{"formula": "a-C85H15 (at.%, density 2.180 g/cm³)", "xc": "r²SCAN+rVV10", "remark": "a learned potential made the glass; this method failed its lab check; its conductivities tend to be low", "Allen-Feldman thermal conductivity (100 K) [W/(m K)]": 0.417, "Allen-Feldman thermal conductivity (150 K) [W/(m K)]": 0.739, "Allen-Feldman thermal conductivity (200 K) [W/(m K)]": 1.05, "Allen-Feldman thermal conductivity (250 K) [W/(m K)]": 1.33, "Allen-Feldman thermal conductivity (400 K) [W/(m K)]": 1.92, "Allen-Feldman thermal conductivity (500 K) [W/(m K)]": 2.16}
{"formula": "amorphous N49Si46B5 at 2.811 g/cm³", "xc": "r²SCAN+rVV10", "remark": "a learned potential made the glass; this method failed its lab check; its conductivities tend to be low", "Allen-Feldman thermal conductivity (100 K) [W/(m K)]": 0.475, "Allen-Feldman thermal conductivity (150 K) [W/(m K)]": 0.748, "Allen-Feldman thermal conductivity (200 K) [W/(m K)]": 0.948, "Allen-Feldman thermal conductivity (250 K) [W/(m K)]": 1.09, "Allen-Feldman thermal conductivity (400 K) [W/(m K)]": 1.33, "Allen-Feldman thermal conductivity (500 K) [W/(m K)]": 1.41}
{"formula": "a-Ge11Sb43Te21Se25", "xc": "r²SCAN+rVV10", "remark": "a learned potential made the glass; this method failed its lab check; its conductivities tend to be low", "Allen-Feldman thermal conductivity (600 K) [W/(m K)]": 0.159}
{"formula": "a-Ge32Te68", "xc": "r²SCAN+rVV10", "remark": "a learned potential made the glass; this method failed its lab check; its conductivities tend to be low", "Allen-Feldman thermal conductivity (100 K) [W/(m K)]": 0.130, "Allen-Feldman thermal conductivity (150 K) [W/(m K)]": 0.135, "Allen-Feldman thermal conductivity (200 K) [W/(m K)]": 0.137, "Allen-Feldman thermal conductivity (250 K) [W/(m K)]": 0.138, "Allen-Feldman thermal conductivity (400 K) [W/(m K)]": 0.139, "Allen-Feldman thermal conductivity (500 K) [W/(m K)]": 0.139}